First-principles data

Calculations on a single aluminum impurity atom in stannite Cu2HgSnSe4 with r²SCAN (remark: it replaces Sn) yield a heat of solution at saturation of 0.16 eV and a change of volume of -14.0 Å³ per solute atom.

Calculations on a dilute Al solute in NiPt3 (P4/mmm) with r²SCAN (remark: it replaces Ni) yield a heat of solution at saturation of 0.13 eV and a change of volume of 1.5 Å³ per solute atom.